Calculated properties

r2SCAN+rVV10 run on Si(001)-2x1:Cl, reaction GeH4(g) + Cl* → H* + GeH3Cl(g) (exchange with a surface group; the two bonds swap partners) at a surface Ge atom next to Ge, 2.36 nm² slab cell (remark: not checked against measurements) finished: ΔE_ads before reaction (negative if bound) = -0.14 eV, E_rxn (separated products vs. separated reactants) = 0.01 eV, reaction energy excluding product desorption (separated reactants to adsorbed products) = 0.05 eV, desorption energy of the gaseous product = -0.04 eV